Compound & Space group & Theory & Remark & Highest-frequency Γ mode without LO–TO splitting [cm⁻¹] \\
\hline
Cu1 Ni1 Zn2 & P4/mmm & PET-OMat-S (machine-learned potential) & without LO-TO splitting & 235 \\
Ti4RhCu3 & P4mm & HSE06 & without LO-TO splitting & 315 \\
Na2PbI4 & Cmmm & r2SCAN & without LO-TO splitting & 154 \\
SrLaAg2Sb2 & P-3m1 & SevenNet-l3i5 (machine-learned potential) & without LO-TO splitting & 140 \\